Computed values

Crystal, Space group, Case, Functional, Remark, Result, experiment
C, Fd-3m, +2.25% shear strain between [001] and [110], r2SCAN, without LO-TO splitting, highest zone-center phonon frequency 1354 cm-1, "unstrained C (diamond, Fd-3m): highest zone-centre phonon 1332 cm⁻¹ (single crystal, Raman)"
ScPt2Cu, "I4/mmm, #139", -, r2SCAN, -, volume 15.2 Å³/atom, -
Hf2TaSi6, "C222, #21", -, PBEsol, -, lowest optical phonon at the zone centre (negative if imaginary) 91.64 cm⁻¹; electron-phonon coupling constant λ 0.270; electrons' mean free path at 300 K 14.49 nm, -
ScGeNO2, "Imma, #74", -, BEEF-vdW, -, computed band gap 0.97 eV, -